First-principles data

At the LAK on r2SCAN geometries level, a Zn atom (neighbours O at 1.89, 2.06, 2.17 and 2.19 Å; nearest metal Zn at 2.96 Å; 4.45 Å from the defect) at an O vacancy (charge +1; the missing O was bonded to 3 In and 1 Ga; nearest metals In at 1.5 Å, In at 2.1 Å, In at 2.4 Å, Ga at 2.8 Å and In at 3.6 Å) in amorphous InGaZnO4 (cooled at 270 K/ps) (remark: a learned potential made the glass; this form is never the stable one in HSE06) shows a spin-up minus spin-down s-electron count in the atomic PAW sphere of 0.004 electrons, a p-electron spin moment of the atom within its PAW sphere of 0.002 electrons and a d contribution to the atomic spin moment inside the PAW sphere of 0.001 electrons.

At the r2SCAN+rVV10 level, an isolated slab with 6 metal-atom layers built from bulk antipolar Pbca Hf0.5Zr0.5O2 in the (010) orientation (indexed on a 10.0 × 5.2 × 5.1 Å cell, Hf and Zr in alternate planes, in-plane lattice relaxed, with areas as cut, bare) (remark: not checked against measurements) shows a layer-resolved ECoN, cation layer 1 from the higher-E_vac surface of 5.1, a layer-resolved ECoN, cation layer 2 from the higher-E_vac surface of 6.8, a layer-resolved ECoN, cation layer 3 from the higher-E_vac surface of 6.9, a layer-resolved ECoN, cation layer 4 from the higher-E_vac surface of 6.8, a layer-resolved ECoN, cation layer 5 from the higher-E_vac surface of 6.8 and a layer-resolved ECoN, cation layer 6 from the higher-E_vac surface of 5.0.

At the optB88-vdW//rev-vdW-DF2 level, CH2CH2OH on CO/Rh(111) at a precoverage of 9.9 CO/nm² (surface cell area 1.01 nm²) (remark: the same calculation in rev-vdW-DF2 missed its lab check on clean surfaces) shows a formation energy relative to CH4(g), H2O(g) and H2(g) of 1.78 eV and a ΔE_ads relative to the clean surface (positive = weaker adsorption) of 0.44 eV.

At the r2SCAN+rVV10 level, tetragonal Hf0.5Zr0.5O2 (P42/nmc) with cation sites 6.25% occupied by Ge and O sites 3.12% vacant, uncompensated (zero external stress, random alloy modelled by one Hf15Zr15Ge2O62 SQS) shows a Bader charge of Ge (average) of 1.34 e, a Bader charge of Hf (average) of 2.73 e, a Bader charge of Zr (average) of 2.69 e and a Bader charge of O (average) of -1.35 e.

At the r2SCAN+rVV10 level, BF3 on hydroxylated rutile SnO2 (110) with 4.7 on-top OH and 4.7 bridging OH groups per nm² (0.78 intact molecules per nm²) (remark: a bond of the surface opens) shows a surface deformation energy of 0.79 eV, an adsorbate deformation energy of 1.73 eV, an adsorbate-surface interaction energy E_int at the adsorbed geometry of -3.85 eV, a non-local van der Waals contribution to the adsorption energy of -0.23 eV, a ΔE_ZPE on adsorption of 0.03 eV and a top harmonic vibrational wavenumber of the adsorbate of 1189 cm⁻¹.

At the scalar-relativistic PBE0 level, a single gas-phase pair of neutral Mg and Os atoms (lowest-energy electronic solution found, head-on encounter, energy as E_CM) (remark: not checked against measurements; lacks spin-orbit coupling, which matters here) shows a closest-approach distance at 1 eV of 1.975 Å, a closest-approach distance at 3 eV of 1.825 Å, a closest-approach distance at 10 eV of 1.561 Å, a closest-approach distance at 30 eV of 1.291 Å and a closest-approach distance at 100 eV of 1.015 Å.

According to r2SCAN+rVV10, tetragonal (P42/nmc) HfO2 with Sn on 6.25% of the cation sites and uncompensated vacancies on 3.12% of the O sites (stress-free, one quasi-random Hf30Sn2O62 cell) (remark: this method missed its lab check; the tetragonal cell is distorted, and is tetragonal only on average; the cell is held, and may deform if free) has an average low-frequency dielectric constant at constant strain of 42.1, a minimum principal value of the static relative permittivity tensor at fixed strain of 20.0, a middle eigenvalue of the static dielectric tensor at fixed strain of 49.9 and a largest principal static ε_r at constant strain of 56.4.

According to r2SCAN+rVV10, a short-circuited Ag(001)/KNbO3(001)/Ag(001) capacitor with a tetragonal P4mm film (17 cation planes thick, ending in NbO2, fcc Ag strained to fit the film, abrupt single-domain model, polarity named as it started, planes counted from the interface that the polarization points away from) (remark: not checked against measurements; the film lost most of its polarization as it relaxed) has an average cation charge from Bader analysis in cation layer 7 of 2.82 e, an average cation charge from Bader analysis in cation layer 8 of 0.83 e, an average cation charge from Bader analysis in cation layer 9 of 2.80 e, an average cation charge from Bader analysis in cation layer 10 of 0.83 e, an average cation charge from Bader analysis in cation layer 11 of 2.80 e and an average cation charge from Bader analysis in cation layer 12 of 0.83 e.

According to r2SCAN+rVV10, Pca2₁ ZrO2 with Lu on 12.5% and Nb on 12.5% of the cation sites (cell and ions relaxed to zero stress, single Zr24Lu4Nb4O64 SQS cell, single-domain state, 1 along the long axis, 3 along P measured from the fluorite phase) has an electronic (clamped-ion) part of the piezoelectric coefficient e33 of 0.66 C m⁻², an e33, ionic part of -2.43 C m⁻² and a clamped-ion elastic constant C33 of 419 GPa.

According to transition-state theory on rev-vdW-DF2//r2SCAN+rVV10, acetylacetone (enol) adsorbed on a-Si3N4 with an areal density of 4.3 per nm² for NH2 and 4.3 per nm² for NH (1.16 nm² supercell) (remark: not checked against measurements; one patch of a glass that a learned potential made; the slab has a lower form) has an activation energy for molecular desorption from the Arrhenius equation at 250 °C of 0.55 eV, a log10[k_des,mol (s⁻¹)] at 150 °C of 10.8, a log10[k_des,mol (s⁻¹)] at 250 °C of 12.0 and a log10[k_des,mol (s⁻¹)] at 350 °C of 12.9.

At the CCSD(T)//ωB97X-D3(BJ) level, the gas-phase addition OsO4 + SiH4 → OsH(O)3(SiH3O) (remark: not checked against measurements; a species has a lower, rearranged form) shows an enthalpy of reaction at 298 K of -7.8 kJ mol⁻¹.

According to B2GP-PLYP-D3(BJ)//ωB97X-D3(BJ), the gas-phase dissociative ionization e⁻ + Ru(CO)3(PF3) → Ru(CO)2(PF3)⁺ + CO + 2 e⁻ (remark: not checked against measurements) has a thermochemical threshold E_th(0 K) of 9.53 eV.

According to scalar-relativistic r2SCAN, a single gas-phase pair of neutral Pt and Pb atoms (lowest electronic state found, classical scattering, repulsive part of the potential, Pt projectile on a stationary Pb target, lab-frame energy) (remark: not checked against measurements) has a nuclear stopping cross-section S_n(E) at E = 194 eV of 592 eV Å², a nuclear stopping cross-section S_n(E) at E = 582 eV of 1190 eV Å², a nuclear stopping cross-section S_n(E) at E = 1942 eV of 2340 eV Å² and a nuclear stopping cross-section S_n(E) at E = 5825 eV of 4050 eV Å².

According to DFT (LDA), Ruddlesden-Popper Sr2TiO4 with 1 La for Sr and 1 Na for Sr in 4 formula units (lowest arrangement found, stress-free, space group Cm, the ideal Ruddlesden-Popper cell's axes a ≤ b) (remark: not checked against measurements; the cell is polar, so this may be a frozen ferroelectric's response; includes local shifts around the defects) has a point-charge polarization with formal ionic charges of 5.1 μC/cm2.

According to r2SCAN+rVV10, Ge-site Rh in rhombohedral GeTe (remark: the spin is unsure) has an unpaired electron number in the q = -3 state of 0.0.

According to hybrid DFT (HSE06), a B interstitial defect in c-Si (remark: a lower state may be missing; a further charge may be stable; this method missed its lab check) has a lowest value of q among the stable charge states of -1 e.

At the HSE06 on r2SCAN geometries level, a Zn atom (bonded to 5 O at 1.97 to 2.26 Å) in a-InZnO (In:Zn = 1:1) (quenched sample no. 4, free of defects) (remark: such values missed their lab check; a learned potential made the glass) shows a ⁶⁷Zn quadrupolar coupling constant C_Q of 28.5 MHz.

According to binary-encounter-Bethe (BEB) theory on Hartree-Fock orbitals with an ωB97M-V threshold, gaseous MgCl(OtBu) (name: (tert-butoxo)chloromagnesium) (remark: not checked against measurements) has a Maxwell-averaged electron ionisation rate coefficient ⟨σv⟩ at T_e = 2 eV of 3.9e-16 m³/s, a Maxwell-averaged electron ionisation rate coefficient ⟨σv⟩ at T_e = 3 eV of 3.3e-15 m³/s, a Maxwell-averaged electron ionisation rate coefficient ⟨σv⟩ at T_e = 5 eV of 2.3e-14 m³/s and a Maxwell-averaged electron ionisation rate coefficient ⟨σv⟩ at T_e = 10 eV of 1.2e-13 m³/s.

According to r2SCAN+rVV10, a loss peak (mostly the O-H stretch of OH bonded to two In) in the infrared difference spectrum (after less before, reacting groups only, field normal to the surface, 20 cm-1 line width) of the step O-H* + SiMe3(NMe2) → O-SiMe3* + HNMe2 on hydroxylated bixbyite-type In2O3(111) (3.4 bridging OH nm⁻²) (cell area 1.8 nm²) (remark: not checked against measurements; noisy force constants; the product may have lower forms) has a loss of infrared intensity per cell, expressed as that of a single line of equal height of 11 km/mol.

At the r2SCAN+rVV10 level, the reaction Si-Si + HCl → Si-Cl + H-Si of one molecule with one Si-Si bond in amorphous hydrogenated silicon carbide (a-SiC:H) containing 42 at.% hydrogen (Si40C44H60 model) (at one 2.39 Å bond picked as typical, with the attacked Si bonded to 2 C and 2 Si, and the leaving Si to 1 H, 2 C and 1 Si at angles of 98°, 116° and 116° to the bond, with the molecule beside it, before it reacts) (remark: the glass is a bond-switching model) shows a partial charge of the attacked silicon from Bader analysis of 1.58 e, a QTAIM charge of the leaving Si atom of 2.00 e, a net Bader charge on the reacting molecule's Cl of -0.38 e and a Bader charge q(H) of the transferred atom of 0.33 e.

According to r2SCAN+rVV10, the reaction [C5H7O2]* + WCl5 → Cl* + [C5H7O2]WCl4 at a full inhibitor layer of acetylacetone (enol) (bound by Hacac + OH* → C5H7O2* + H2O; 3.6 per nm²) on a-Al2O3 with a surface OH coverage of 7.2 per nm² (1.11 nm² supercell) (remark: not checked against measurements; one patch of a glass that a learned potential made; the slab has a lower form) has a ΔE_rxn (separated reactants → separated products) of -0.31 eV.

According to r2SCAN+rVV10//rev-vdW-DF2, the reaction AlH(CH3)2* → Al(CH3)2* + H* on Al-terminated θ-CuAl2(001) precovered with 15.7 Al per nm² (1.46 nm² cell) (remark: this method puts whole depositions too far uphill) has a ΔE of reaction with adsorbates at infinite separation of 0.22 eV.

According to rev-vdW-DF2, the band of the Si-H stretch of SiH bonded to three Ge (one mode per cell) at the reacting site before the step Si-H* + HfCl4 → Si-HfCl3* + HCl on dimerized 2×1 (100) surface of Si0.5Ge0.5 with one hydrogen atom chemisorbed on each dimer atom (cell area 1.2 nm²) (remark: one random arrangement of the alloy) has a ⟨d⟩ of the stretching bonds of 1.505 Å.

At the r2SCAN+rVV10 level, methoxo(methyl)bis(methylcyclopentadienyl)hafnium adsorbed on a full inhibitor layer of pyridine (bound by pyridine → C5H4N* + ½ H2; 4.7 per nm²), less one molecule per cell, on bare W(110) (1.48 nm² cell) (remark: the reference layer relaxed to a lower form) shows a minimum molecule–inhibitor H–H distance of 2.15 Å, a Hf height of the precursor above the pristine layer's top heavy atom of 2.4 Å and a net Bader charge of the adsorbed molecule of -0.01 e.

According to ωB97M-V//ωB97X-D3(BJ), the gas-phase dissociation Zn(NH2) → Zn + NH2 (remark: not checked against measurements) has a bond dissociation energy D_0 of 1.01 eV.

At the PBE0-D3(BJ) level, gaseous Ga(dmp) (dmp: 3-dimethylaminopropyl) shows a dipole moment of 3.41 D, an E_HOMO of -4.73 eV, a calculated HOMO-LUMO energy gap of 3.98 eV, a ZPE correction to the electronic energy of 437.1 kJ mol⁻¹, a S°(298 K) of 392 J/(mol K) and a harmonic vibrational frequency of the most intense IR band of 3016 cm⁻¹.

According to transition-state theory on optB88-vdW//r2SCAN+rVV10 (no better than guessing on published processes), the initial uptake of bis(ethylcyclopentadienyl)ruthenium after the inhibitor trimethoxy(phenyl)silane (100 Pa; a full layer wherever it stays) on bare TiN(100) versus methylated amorphous SiO2 (a model of SiOCH), with 2.8 Si-CH3 and 1.4 OH per nm² (precursor pressure of 10 Pa) (remark: r2SCAN+rVV10 missed its lab check on sticking probabilities; first steps on ideal surfaces, not a film's selectivity; one patch of a glass that a learned potential made; the limits are for a further step that takes 1 s or no time; the slab may have a lower form; this approach missed its lab check on selectivity; uptake on SiOCH may be too high; uptake on TiN(100) may be too low) has a lower limit of lg(r_TiN(100)/r_SiOCH) at 250 °C of 8.8, a lower limit of lg(r_TiN(100)/r_SiOCH) at 350 °C of 6.6, an upper end of the estimated range of log10 of the TiN(100)-to-SiOCH uptake rate ratio at 250 °C of 11.1 and an upper end of the estimated range of log10 of the TiN(100)-to-SiOCH uptake rate ratio at 350 °C of 8.6.

At the DFT (r2SCAN) level, ideal flat Ni-terminated NiSi(101) surface in the MnP-type phase, free of adsorbates (cut leaving the top layer 0.21 Å over a (Si) layer, smallest surface repeat unit) (remark: not checked against measurements) shows an electron interband reflection coefficient of 0.37.

According to PBE0-D3(BJ)//ωB97X-D3(BJ), the dissociative attachment process e + SeOF3 → O + SeF3⁻ in the gas phase (remark: not checked against measurements) has a thermochemical threshold E_th(0 K) of -0.39 eV.

At the ωB97X-D3(BJ) level, the transition state of the gas-phase protolysis Ir(acac)(CO)2 + HN(CH3)2 → Ir(N(CH3)2)(CO)2 + Hacac (singlet path; Hacac: acetylacetone (enol), acac: acetylacetonate) shows a r(H–O) for the bond being formed of 0.99 Å and a H–O Mayer bond order (forming bond) of 0.81.

According to LAK + Boltzmann transport with a constant relaxation time, Sr3In11 [Immm] (r2SCAN structure, axes a < b < c) (remark: the same calculation in r2SCAN missed its lab check on Hall coefficients for a constant mean free path; a component's sign depends on the scattering that is assumed) has a 295 K ordinary Hall coeff. (low field, B along a, − for electrons, + for holes) of 4.59 ×10⁻¹⁰ m³/C, an ordinary Hall effect (OHE) coefficient in a weak b-axis magnetic field at 295 K (negative for electrons) of 4.89 ×10⁻¹⁰ m³/C, an ordinary Hall coefficient R_0 in the low-field limit (T = 295 K, H ∥ c, negative for electrons) of 0.413 ×10⁻¹⁰ m³/C and a directional mean of the ordinary Hall coefficient for ω_cτ ≪ 1 at 295 K (R_H < 0 for electrons) of 3.30 ×10⁻¹⁰ m³/C.

According to r2SCAN+rVV10, a surface Ru atom (bonded to 6 Al and 4 Ru, and to F of the adsorbate; level with the adsorbate-free surface's top heavy atom; one of 2 alike) beside reacted SF6 (split into F3S (on Ru), 2 × F (on Al and Ru) and F (on Al)) on bare RuAl(110) (coverage 1.00 per nm²) (remark: other products may be lower) has a shortest Ru–Al bond length of 2.50 Å, a maximum bond distance r_max(Ru–Al) of 2.69 Å, a smallest bonded Ru–Ru distance of 2.95 Å, a length of the longest ruthenium–ruthenium bond of 3.05 Å and a substrate–adsorbate bond distance d(Ru–F) of 2.30 Å.